When NaGd(SO4)2·H2O (P3221) is calculated with r2SCAN, the distance to the convex hull is 0.0 meV atom⁻¹, the crystal binding energy relative to isolated atoms is 4.75 eV per atom and the calculated density is 3.71 g/cm^3.

We ran r²SCAN shifted to the HSE06 gap on orthorhombic Cu8SiSe6 and found that its refractive index extrapolated to infinite wavelength is 3.11, its ion-clamped dielectric constant is 9.70, its n(589 nm) is 3.49, its long-wavelength refractive-index anisotropy is 0.035, its refractive-index anisotropy at 589 nm is 0.115 and its threshold energy for direct absorption of 1 per micrometer is 1.36 eV.

When Pt4Au5 (I4/mmm) is calculated with r2SCAN, the volume per atom is 16.5 Å³/atom.

When BaCu4TiO(PO4)4 (P4/nmm) is calculated with r²SCAN+U, the total magnetic moment per atom is 0.00 μB/atom.

We ran r²SCAN+rVV10 on Cu2Sb (C2/m) and found that its d_NN(Cu–Cu) is 2.41 Å and its shortest Cu–Sb distance is 2.62 Å.

When Y4AsPTe2 (P2/m) is calculated with r²SCAN+rVV10, the intensity reflection coefficient at 450 nm is 29 %, the intensity reflection coefficient at 550 nm is 26 %, the intensity reflection coefficient at 633 nm is 24 % and the intensity reflection coefficient at 650 nm is 23 %.

We ran r2SCAN on Nb4Sn2CN (P-3m1) and found that its volume per atom is 15.8 Å³/atom.

When MgSbH (P2/m) is calculated with r2SCAN, the E_f is -0.21 eV per atom.

When FeCo5Ga4 (P4/mmm) is calculated with r2SCAN, the colour parameter L* is 77, the colour parameter a* is -2, the CIELAB yellow-blue coordinate b* is 1 and the chroma C* is 2.

When Sc5CoPt4 (P4/mmm) is calculated with r2SCAN, the calculated density is 10.2 g/cm^3.

We ran r2SCAN on Zr2VPtN (P4/mmm) and found that its volume per atom is 15.6 Å³/atom.

When Au2PuBr6 (C2/c) is calculated with r²SCAN+rVV10, the mean atoms-in-molecules (AIM) basin volume for Au is 27.0 Å³, the mean atoms-in-molecules (AIM) basin volume for Pu is 19.7 Å³ and the mean atoms-in-molecules (AIM) basin volume for Br is 34.9 Å³.

We ran r2SCAN on NZP-type SrZr4(PO4)6 and found that its shear modulus G is 44.6 GPa, its modulus of elasticity is 108 GPa, its negative ratio of transverse to axial strain is 0.21, its calculated density is 3.28 g/cm^3, its bulk modulus is 58.2 GPa and its universal elastic anisotropy index is 1.1. As measured, Sr0.5Zr2(PO4)3 (alloy, R-3) has a density of 3.33 g/cm³ (ceramic, X-ray density, XRD Rietveld refinement).

When K3Sc3CrTe8 (R-3m) is calculated with r²SCAN+rVV10, the E_F-referenced center of mass of the occupied Te 5s partial DOS is -10.37 eV, the Te 5p electron count per atom (filled states) is 4.7 and the E_F-referenced center of mass of the occupied Te 5p partial DOS is -1.93 eV.

We ran r²SCAN+rVV10 on C8H20F4O4Te (P21) and found that its mean Bader charge on carbon atoms is 0.47 e, its mean Bader charge on hydrogen atoms is 0.04 e, its mean Bader charge on oxygen atoms is -1.13 e, its mean Bader charge on tellurium atoms is 2.73 e and its mean Bader charge on fluorine atoms is -0.72 e.

We ran r²SCAN+rVV10 on Rb2HgHfI6 (R-3) and found that its shortest Hf–I distance is 2.85 Å, its shortest Hg–I distance is 3.56 Å and its shortest Rb–I distance is 3.79 Å.

When HfSnSe4 (C2/m) is calculated with r²SCAN+rVV10, the interband part of Im ε(ω) at a photon energy of 3 eV is 5.1 and the interband part of Im ε(ω) at a photon energy of 5 eV is 9.6.

We ran r2SCAN on SrIrPdGe2 (P4/nmm) and found that its Sr 4d PDOS at E_F (states/eV/Sr atom) is 0.47, its Ir 5d PDOS at E_F (states/eV/Ir atom) is 0.58, its Pd 4d PDOS at E_F (states/eV/Pd atom) is 0.34, its Ge 4s PDOS at E_F (states/eV/Ge atom) is 0.059 and its Ge 4p PDOS at E_F (states/eV/Ge atom) is 0.49.

We ran r²SCAN+rVV10 on CsIr2Sb2 (I4/mmm) and found that its intensity reflection coefficient at 450 nm is 37 %, its intensity reflection coefficient at 550 nm is 42 %, its intensity reflection coefficient at 633 nm is 41 % and its intensity reflection coefficient at 650 nm is 41 %.

We ran HSE06 on LiAg2PbF8 (P1) and found that its calculated band gap is 1.28 eV.

We ran r2SCAN on Mg2Co3Si (P63/mmc) and found that its colour parameter L* is 80, its colour parameter a* is 1, its CIELAB yellow-blue coordinate b* is 5 and its chroma C* is 5.

We ran HSE06 on Fr2CrF5 (P4/mmm) and found that its calculated direct band gap is 4.96 eV and its calculated fundamental gap including spin–orbit effects is 4.87 eV.

We ran r2SCAN on Sr2Ag2AsP (P-6m2) and found that its r2SCAN band gap before spin-orbit correction is 0.32 eV.

We ran r²SCAN+U on RaCuP2O7 (P-1) and found that its total magnetic moment per atom is 0.00 μB/atom.